First-principles data

MACE-MPA-0 (machine-learned potential) gives RhSbTe in Pmn2₁, #31 a wavenumber of the lowest-lying optical phonon at the Brillouin zone centre (negative if imaginary) of 85.52 cm-1.

DFT-PBEsol predicts that A15 V3Si in Pm-3n (-0.5% uniaxial strain along [110]) has a mean density of states in a window of roughly ±0.2 eV centred on EF of 1.506 states/eV per atom, a strain energy of -0.045 meV per atom and a uniaxial tensile stress (negative in compression) of -0.466 GPa.